LaSn2 in Cmce
functional: MACE-MPA-0 (machine-learned potential)
remark: without LO-TO splitting
top zone-centre optical mode: 130 1/cm